Computed values

At the HISS level, Au2Ni(0 0 1) [#12] (thickness t = 6.7 Å) shows a net magnetic moment μ of 0.34 μ_B/atom.